{"formula": "NiGa2Se4", "sg": "P-3m1", "xc": "r²SCAN+rVV10 and PBEsol+U", "strongest infrared line [cm-1]": 206, "strongest infrared line's intensity [km/mol]": 691, "total infrared intensity [km/mol]": 928, "highest polar longitudinal frequency [cm-1]": 312}
{"formula": "Sr4LaO(BO3)3", "sg": "Cm", "xc": "r2SCAN", "highest phonon frequency [cm-1]": 1327, "highest longitudinal phonon frequency at gamma [cm-1]": 1323, "mean phonon frequency [cm-1]": 429, "Debye temperature of the mean phonon frequency [K]": 822, "widest phonon gap [cm-1]": 276, "zero point energy [meV/atom]": 79.7}
{"formula": "indium(I) tetrafluoroborate", "sg": "Pmn2_1", "case": "n-type carriers", "xc": "HSE06 + SOC", "highest power factor over relaxation time (300 K) [×10¹⁰ W/(m K² s)]": 14, "highest power factor over relaxation time (600 K) [×10¹⁰ W/(m K² s)]": 38, "highest power factor over relaxation time (900 K) [×10¹⁰ W/(m K² s)]": 60}
{"formula": "NaZn(SO4)F", "sg": "C2/c", "case": "electrons", "xc": "HSE06 + SOC", "Seebeck coefficient at 600 K (doping 1e+18 per cm³) [μV/K]": -495, "Seebeck coefficient at 600 K (doping 1e+19 per cm³) [μV/K]": -300, "Seebeck coefficient at 600 K (doping 1e+20 per cm³) [μV/K]": -125}